Computed values

1. SrAl<sub>2</sub>Te<sub>4</sub> (Cccm, orthorhombic), neutral missing aluminum atom (VAl), 28-atom cell, from the pure elements: MACE-MPA-0 (machine-learned potential) E<sub>f</sub> 2.79 eV
2. LaRu<sub>2</sub>Sb<sub>2</sub> (P4/nmm, tetragonal), neutral missing ruthenium atom (VRu) (5-fold site), 30-atom cell, from the pure elements: PET-OMAD-S (machine-learned potential) E<sub>f</sub> -0.35 eV
3. Ca<sub>2</sub>Ag (I4/mcm, tetragonal), neutral missing calcium atom (VCa), 24-atom cell, Ag-rich: r²SCAN E<sub>f</sub> 1.09 eV
4. Pd<sub>6</sub>CuGa (P4/mmm, tetragonal), neutral interstitial nitrogen (N<sub>i</sub>), 32-atom cell, from the pure elements: r2SCAN+D3(BJ)-ATM E<sub>f</sub> 1.88 eV
5. Ti<sub>6</sub>CuZn (P4/mmm, tetragonal), neutral interstitial nitrogen (N<sub>i</sub>), 32-atom cell, from the pure elements: GGA-PBEsol E<sub>f</sub> -2.83 eV
6. Ag<sub>2</sub>Cr<sub>3</sub>TaS<sub>8</sub> (P2/m, monoclinic), neutral missing sulfur atom (VS) (next to 2 Ag and 3 Cr), 28-atom cell, from the pure elements: r²SCAN (remark: not the ground state) E<sub>f</sub> 2.39 eV
7. MgCd<sub>2</sub>S<sub>3</sub> (Cm, monoclinic), neutral missing sulfur atom (VS) (site 2 of 6), 36-atom cell, from the pure elements: AM05 (remark: doubtful: it includes the strain energy of another functional's geometry) E<sub>f</sub> 2.68 eV
8. BaPtSnGe2 (I4mm), neutral Ge-on-Pt antisite, 25-atom cell, from the pure elements: MACE-MPA-0 (machine-learned potential) E<sub>f</sub> 1.90 eV
9. ordered W<sub>0.5</sub>Mo<sub>1.5</sub>C (P2, monoclinic), neutral interstitial oxygen (O<sub>i</sub>), 24-atom cell, from the pure elements: HSE06 (remark: doubtful: it includes the strain energy of another functional's geometry) E<sub>f</sub> 0.33 eV
10. Pd<sub>2</sub>NiSe<sub>4</sub> (Imma, orthorhombic), neutral nickel on the selenium site (NiSe) (next to 2 Ni and 2 Pd), 28-atom cell, from the pure elements: optPBE-vdW (remark: doubtful: it includes the strain energy of another functional's geometry) E<sub>f</sub> 1.80 eV
11. MgLaNi<sub>2</sub>Si<sub>2</sub> (P-3m1, trigonal), neutral missing silicon atom (VSi), 24-atom cell, from the pure elements: r²SCAN E<sub>f</sub> 2.10 eV
12. Ti<sub>4</sub>GeC<sub>2</sub>P (P-6m2, hexagonal), neutral germanium self-interstitial (Ge<sub>i</sub>), 32-atom cell, from the pure elements: r2SCAN+SOC (remark: doubtful: it includes the strain energy of another functional's geometry) E<sub>f</sub> 2.88 eV
13. TlCuF3 (I4/mcm), neutral F vacancy (2-fold site), 30-atom cell, from the pure elements: r2SCAN+SOC (remark: doubtful: it includes the strain energy of another functional's geometry) E<sub>f</sub> 3.14 eV
14. BiP (P2/m, monoclinic), neutral missing bismuth atom (VBi), 32-atom cell, Bi-rich: WC (remark: doubtful: it includes the strain energy of another functional's geometry) E<sub>f</sub> 1.75 eV
15. Pt<sub>5</sub>Ge (C2/m, monoclinic), neutral missing platinum atom (VPt) (next to 2 Ge and 10 Pt), 36-atom cell, Pt-rich: r²SCAN E<sub>f</sub> 0.62 eV
16. Ca<sub>4</sub>Cu<sub>3</sub>Zn (Pmm2, orthorhombic), neutral copper self-interstitial (Cu<sub>i</sub>), 32-atom cell, from the pure elements: r²SCAN E<sub>f</sub> 0.74 eV
17. Fr<sub>2</sub>PdH<sub>6</sub> (Fm-3m, cubic), neutral hydrogen self-interstitial (H<sub>i</sub>), 36-atom cell, from the pure elements: r2SCAN+D3(BJ) E<sub>f</sub> 2.09 eV
18. YZrSe<sub>3</sub> (P-1, triclinic), neutral missing yttrium atom (VY), 30-atom cell, from the pure elements: r²SCAN E<sub>f</sub> 3.22 eV
19. Ge6SSeTe4 (Pm), neutral Se-on-Ge antisite defect (next to 1 S), 24-atom supercell, elemental reference states: PET-OMAD-S (machine-learned potential) E<sub>f</sub> 0.62 eV
20. 6H-perovskite Ba<sub>3</sub>CaRu<sub>2</sub>O<sub>9</sub>, neutral ruthenium self-interstitial (Ru<sub>i</sub>), 30-atom cell, from the pure elements: HSE06 (remark: not the ground state) E<sub>f</sub> 2.14 eV
21. CsNiBr<sub>3</sub> (P6<sub>3</sub>/mmc, hexagonal), neutral missing bromine atom (VBr), 30-atom cell, from the pure elements: PET-OMat-S (machine-learned potential) E<sub>f</sub> 1.45 eV
22. Sc<sub>3</sub>In<sub>2</sub>Al (P4/mmm, tetragonal), neutral missing scandium atom (VSc) (next to 8 In and 4 Sc), 24-atom cell, from the pure elements: PET-MAD-S 1.6 (machine-learned potential) E<sub>f</sub> 1.53 eV
23. MgIr2In (P4/mmm), neutral Mg-on-Ir antisite, 32-atom cell, from the pure elements: BEEF-vdW (remark: doubtful: it includes the strain energy of another functional's geometry) E<sub>f</sub> 0.27 eV
24. Ag<sub>2</sub>CuAl<sub>2</sub> (R3m, rhombohedral), neutral silver on the copper site (AgCu), 35-atom cell, from the pure elements: r²SCAN E<sub>f</sub> 0.06 eV
25. PdAu<sub>3</sub>Cu<sub>3</sub>Sn<sub>5</sub> (Cm, monoclinic), neutral gold on the tin site (AuSn) (site 2 of 5), 36-atom cell, from the pure elements: LDA (remark: doubtful: it includes the strain energy of another functional's geometry) E<sub>f</sub> 1.16 eV
26. CaIr2Zn4 (I4/mmm), neutral Ca vacancy, 28-atom cell, from the pure elements: r²SCAN E<sub>f</sub> 0.97 eV
27. ZrAuGaSn (Pmmm, orthorhombic), neutral gallium on the gold site (GaAu), 32-atom cell, from the pure elements: optPBE-vdW (remark: doubtful: it includes the strain energy of another functional's geometry) E<sub>f</sub> 0.37 eV
28. MgScPt (Pnma, orthorhombic), neutral missing platinum atom (VPt), 24-atom cell, from the pure elements: PET-OMAD-S (machine-learned potential) E<sub>f</sub> 2.91 eV
29. V<sub>14</sub>MoIr (P4/mmm, tetragonal), neutral missing vanadium atom (Va<sub>V</sub>) (site 1 of 5), 32-atom cell, from the pure elements: SevenNet-l3i5 (machine-learned potential) E<sub>f</sub> 3.00 eV
30. Cs<sub>4</sub>KCuO<sub>2</sub>Se (P4/mmm, tetragonal), neutral cesium on the potassium site (CsK), 36-atom cell, from the pure elements: SevenNet-l3i5 (machine-learned potential) E<sub>f</sub> 0.18 eV
31. Ga3PAs2 (C2221), neutral P-on-As antisite (site 2 of 2), 24-atom cell, from the pure elements: r²SCAN E<sub>f</sub> -0.09 eV
32. ZnC (P-3m1, trigonal), neutral missing carbon atom (VC), 36-atom cell, C-rich: r2SCAN+D3(BJ) (remark: doubtful) E<sub>f</sub> 6.62 eV